r²SCAN+rVV10 run on PoSe3 in P21/m, (10-1) surface finished: surface energy per unit area = 0.18 J m⁻²